ωB97X-D3(BJ) run on product complex of the gas-phase protolysis Rh(EtCp)(chd) + CH3OH → Rh(CH3O)(chd) + EtCpH, singlet; EtCpH: 1-ethylcyclopentadiene, chd: 1,3-cyclohexadiene finished: H-C distance (bond that the reaction forms) = 1.10 Å, H-C Mayer bond order (bond that the reaction forms) = 0.92
B2GP-PLYP-D3(BJ)//ωB97X-D3(BJ) run on gas-phase dissociative electron attachment e⁻ + Mn(iPr-amd)2 → Mn(iPr-amd)⁻ + iPr-amd, iPr-amd: N,N'-diisopropylacetamidinato (remark: not checked against measurements) finished: thermochemical threshold energy at 0 K = 3.98 eV
r2SCAN+rVV10 run on a 2-atom Nb cluster on bare cubic TaN(100), distorted, lowest form found, unreacted with the surface (remark: this method missed its lab check; rests on an intact structure that is metastable against reacting with the surface; the program warned about an electronic state; the slab's magnetism may be an artefact; a soft, vacancy-free slab, unlike the real crystal) finished: binding energy per atom against isolated adatoms (positive if bound) = 0.88 eV, energy to detach one atom as an isolated adatom = 1.77 eV
r2SCAN on r2SCAN+rVV10 geometries run on amorphous hydrogenated silicon carbonitride (a-SiCN:H) containing 21 at.% hydrogen (Si₄₆N₃₂C₂₆H₂₈ model), reaction Si-H + HBr → Si-Br + H2 of one molecule with one Si-H bond, at a single Si–H bond (length 1.49 Å) picked for a low-lying product, the Si attacked having 1 H, 2 N and 1 C bonded and the H leaving having 1 Si (remark: not checked against measurements; the glass is a bond-switching model; this glass's gap and easiest reactions may be those of defects) finished: energy of the molecule beside the bond before it reacts (relative to the free gas and the empty glass) = 0.26 eV
PW6B95-D3(BJ) on a saddle from the learned potential OrbMol-v2 run on the gas-phase ligand exchange VCl4 + AlI3 → VCl3I + AlClI2 (remark: not checked against measurements; DFT didn't confirm this saddle) finished: transition-state electronic energy relative to the separated reactants (doublet path) = -55.6 kJ/mol
HSE06 run on O vacancy near the interface of a nitrided SiO₂ film on Si(001), 4.0 Å from interface 1 in a-SiO₂, coordinated by 2 Si (remark: one site in one model; this method missed its lab check) finished: effective correlation energy U (charge +1) = -1.90 eV
r2SCAN+rVV10 run on amorphous SiO2 with 1.4 free OH per nm², etch step (*O)SiF3 + HF(g) + NH3(g) → *OH + NH3(g) + SiF4(g) (HF breaking the last Si-O back bond, with NH3 as the proton's relay; once the site has reacted with 2 HF), at the Si that starts bonded to F at 1.56, F at 1.57, F at 1.58 and O at 1.59 Å, whose 1.59 Å bond breaks, 1.45 nm² cell (remark: one patch of a glass that a learned potential made; one site of one small amorphous model; the saddle covers only a later part of the step; the surface is metastable, as it has a lower form) finished: zero-point correction to the activation barrier (from the start of the path) = -0.09 eV, zero-point correction to the transition-state energy (relative to the separated reactants) = 0.17 eV
PBE0-D3(BJ)/SMD//B3LYP-D4 run on OH⁻ attack on a MoO₂(OH)-OMoO₂OH cluster representing MoO₃ with Mo–O bond rupture in aqueous medium, extra explicit H2O: 4, etchant: 1 mol/L, reaction type: hydrolysis (remark: this method missed its lab check; the metal has fewer neighbors than in many solids, so may react far more easily than its film; the metal may hold too few waters; ωB97M-V's barriers on metals are below measured ones; forms with a further bridge, which can be much lower, were left out) finished: Gibbs energy barrier at 25 °C (largest rise from the reactants or any minimum reached first) = 57.8 kJ/mol, log10 of the Eyring rate per bond in s⁻¹ (25 °C, 1 mol/L of etchant) = 2.7